Simulation summary

r²SCAN predicts that Mg3Si2 (P4/mbm, tetragonal) has a volumetric mass density of 2.25 g/cm3, a formation energy ΔE_cp relative to the most competing phases of 125 meV/atom, a cohesive energy per atom of 2.95 eV per atom and a total density of states (TDOS) at E_F of 0.23 per eV per atom.

r²SCAN gives MnScTi2O6 (R3, rhombohedral) a volumetric mass density of 4.46 g/cm3, a formation energy ΔE_cp relative to the most competing phases of 46 meV/atom and a cohesive energy per atom of 6.49 eV per atom.

r²SCAN gives Ba8Sr8Ca7GdBiMo7O48 (P1, triclinic) a volumetric mass density of 5.56 g/cm3, a formation energy ΔE_cp relative to the most competing phases of 17 meV/atom and a cohesive energy per atom of 5.73 eV per atom.

GGA-PBEsol gives Pd3Bi2S2 (I213, cubic) a volumetric mass density of 9.34 g/cm3 and a total density of states (TDOS) at E_F of 0.22 per eV per atom.

r2SCAN+U gives Rb12U5IBr36 (P-1, triclinic) a volumetric mass density of 4.14 g/cm3 and a formation energy ΔE_cp relative to the most competing phases of 17 meV/atom.

r²SCAN predicts that Ni3VW2O12 (P2/c, monoclinic) has a volumetric mass density of 7.18 g/cm3, a formation energy ΔE_cp relative to the most competing phases of 37 meV/atom, a cohesive energy per atom of 5.74 eV per atom and a total density of states (TDOS) at E_F of 0.25 per eV per atom.

r²SCAN predicts that HfIrSi (Pnma, orthorhombic) has a volumetric mass density of 14.07 g/cm3, a formation energy ΔE_cp relative to the most competing phases of -116 meV/atom, a cohesive energy per atom of 7.21 eV per atom and a total density of states (TDOS) at E_F of 0.58 per eV per atom.

r²SCAN gives Co3Ir (P2/c, monoclinic) a volumetric mass density of 12.98 g/cm3, a formation energy ΔE_cp relative to the most competing phases of 53 meV/atom, a cohesive energy per atom of 5.27 eV per atom and a total density of states (TDOS) at E_F of 0.85 per eV per atom.

r²SCAN predicts that KNiCu5AlAs2 (R3m, rhombohedral) has a volumetric mass density of 6.19 g/cm3, a formation energy ΔE_cp relative to the most competing phases of 34 meV/atom, a cohesive energy per atom of 3.69 eV per atom and a total density of states (TDOS) at E_F of 0.22 per eV per atom.

r²SCAN predicts that ZrIrAl5 (P4/mmm, tetragonal) has a volumetric mass density of 5.84 g/cm3, a formation energy ΔE_cp relative to the most competing phases of 20 meV/atom, a cohesive energy per atom of 5.09 eV per atom and a total density of states (TDOS) at E_F of 0.31 per eV per atom.

r2SCAN+rVV10 predicts that InAlSe2 (I4/mcm) has a volumetric mass density of 4.96 g/cm3, a cohesive energy per atom of 3.78 eV per atom and a total density of states (TDOS) at E_F of 0.053 per eV per atom.

r²SCAN gives RbNi12CuZn9Sb2 (Pmm2, orthorhombic) a volumetric mass density of 7.93 g/cm3, a formation energy ΔE_cp relative to the most competing phases of 43 meV/atom, a cohesive energy per atom of 3.36 eV per atom and a total density of states (TDOS) at E_F of 0.41 per eV per atom.